Computed values

Crystal & Case & Theory & Remark & Ionization potential [eV] \\
\hline
InSbSe₂Te & two-dimensional (2D) nanosheet, bilayer, parallel stacking, Te above subsurface Se & DFT-HSE06 & doubtful: the step to a band edge, which was taken from another method's bands, may not hold here & 5.91 \\
WTe2 & sheet, two layers, turned 180°, Te over W & TPSS & - & 4.69 \\
SnS2 & sheet, two layers, turned 180°, S over a deeper S & PBE+D3(BJ) & - & 6.72 \\
SnO₂ (tin(IV) oxide) & two-dimensional (2D) nanosheet, bilayer, 180° twist, O on top of O & r2SCAN+D3(BJ) & - & 8.68 \\
GaS (gallium monosulfide) & two-dimensional (2D) nanosheet, two monolayers stacked with a 180° twist, sulfur above gallium & PBE+D3(BJ) & - & 6.00 \\
HfSTe & two-dimensional (2D) nanosheet, bilayer, parallel stacking, S over Hf & DFT-PBE & doubtful & 4.72 \\
MoSe2 & sheet, two layers, turned 180°, Se over Mo & DFT (LDA) & - & 5.31 \\
BiSbSe₃ & two-dimensional (2D) nanosheet, bilayer, parallel stacking, Se over Sb & r2SCAN+D3(BJ) & doubtful & 5.58 \\